Simulation summary

With PBEsol ΔSCF on r2SCAN+rVV10 geometries, we obtain for an F atom (bonded to W, and to Al of the surface; one of 2 alike) of intact adsorbed WF6 on AlN(0001) with 3/4 ML of F (1 ML = one per top-layer Al atom) (coverage = 1.00/nm2) (remark: its lab check passed, but had no case like this; the slab has an unscreened polarization field; the slab's own field lowers the top's lines by roughly 0.55 eV against the substrate's; a bond of the surface opens) a core-level F 1s binding energy (from the vacuum level of the adsorbate-free surface, calibrated to one measured line) of 693.21 eV.

Calculations on the complex formed by Si at the Ge position and Si at the Ge position in α-quartz GeO₂ (space group P3₁21) (charge 0, C1 symmetry, local vibrational mode: the 3rd highest of 16) with r²SCAN (remark: may lie within the host's longitudinal optical band) yield a share of the mode's kinetic energy (on an O 1.63 Å from the defect's Si, the 3rd highest in share of 3 such) of 0.04.

Calculations on the etch step (*N)3SiF + HF(g) + HF(g) → (*N)2SiF2 + *NH + HF(g) (HF breaking the Si-N back bond, with a second HF as the proton's relay) on amorphous Si₃N₄ surface terminated with 4.3 NH₂ and 4.3 NH per nm² (reacting Si: initial d(Si-F) = 1.61 Å, d(Si-N) = 1.74, 1.74, 1.75 Å, 1.74 Å bond broken, 1.16 nm² supercell) with r2SCAN+rVV10 (remark: not checked against measurements; its edge-sharing tetrahedra may be unusually reactive; one patch of a glass that a learned potential made; one site of one small amorphous model; the surface is metastable, as it has a lower form) yield a reaction energy (from the separated reactants to the separated products) of -1.23 eV, a reaction energy (from the separated reactants to the adsorbed products, before desorption) of -1.68 eV and a desorption energy of the gaseous product of 0.45 eV.

Calculations on a Ge monomer on Mo(211) with RPBE (remark: the same calculation in r2SCAN+rVV10 missed its lab check on barriers) yield a hopping diffusion barrier in the easiest direction of 0.415 eV, a hopping diffusion barrier in the second easiest direction of 1.474 eV and a barrier for exchange with a surface atom of 1.584 eV.

Calculations on the reaction W((CH3)3CN)2(N(CH3)2)2(g) + 12 HCHO(g) → W(s) + 6 C2H2(g) + 12 CO(g) + 21 H2(g) + 2 N2(g) with ωB97M-V with measured sublimation enthalpies (remark: this method missed its lab check) yield a reaction enthalpy at 298 K of 16.95 eV.

With r2SCAN+rVV10, we obtain for monolayer-H-terminated 4H-SiC(0001), one H per surface Si atom, after adsorbing 12.2 H per nm² (cell area 0.98 nm²) (remark: a rebuilt layer, which a real surface needn't reach; from a provisional projection; on the hexagonally stacked one of this polytype's two terraces) a mean H-C ICOHP (added H bonded to 1 C) of -8.50 eV and a mean H-C bond order ICOBI (added H bonded to 1 C) of 0.92.

Calculations on S diffusion along the Ir Σ5(001) twist GB (fcc) with RPBE (remark: the same calculation in r2SCAN missed its lab check) yield a migration barrier of the pair of substitutional S and a vacancy on Ir sites (along [310]) of 1.61 eV, a migration barrier of the pair of substitutional S and a vacancy on Ir sites (along [-130]) of 1.61 eV and a migration barrier of the S interstitial or interstitialcy (along [310]) of 1.48 eV.

With rev-vdW-DF2//r2SCAN+rVV10, we obtain for the reaction N2H4 → NHNH2* + H* (dissociative adsorption) on clean aluminum (111) surface (surface supercell of 1.10 nm²) (remark: not checked against measurements) an adsorption energy before reaction (negative if bound) of -0.85 eV and a reaction energy (from the separated reactants to the product) of -1.18 eV.

Calculations on one impact of a neutral 15 eV Ar atom on Cl-covered Cu(111) (9.1 Cl nm⁻², added to the bare surface) (incident along the surface normal, impact point 0.1 Å from the centre of the widest gap among the topmost atoms, path 0.09 Å from Cu at 0.5 Å below the top and 1.39 Å from Cu at 2.5 Å below the top, substrate at 0 K, snapshot at maximum force on the projectile) with r2SCAN+rVV10 on r2SCAN geometries (remark: not checked against measurements; one trajectory, not a mean) yield a potential energy (relative to the slab at rest and the projectile far away) of 10.00 eV.

With HISS, we obtain for Ag on Si's site in zinc-blende SiGe (space group F-43m) (an ordered alloy, net spin 2 μB at charge +1 and 1 μB at charge 0) (remark: the spin is unsure; such values missed their lab check) an emission width at 0 K (electron capture at charge +1) of 0.07 eV and an emission width at 0 K (hole capture at charge 0) of 0.07 eV.

Calculations on interstitial Rh in a-SiOₓ with stoichiometry parameter x = 1.75 (average of the lowest-energy sites of the cells) with DD-PBE0 on r2SCAN geometries (remark: not checked against measurements; the glass is a bond-switching model; charge or spin leaves the guest in some cells; an electronic state is unsure) yield a transition level above valence band (+3/+2) of 0.51 eV.

Calculations on a H interstitial in GaP (net spin moment: 1 μB for charge 0, 0 μB for charge -1, metastable defect configuration for charge 0) with r²SCAN (remark: one charge is never the lowest (negative U); such values missed their lab check) yield an emission width at 0 K (electron capture at charge 0) of 0.13 eV.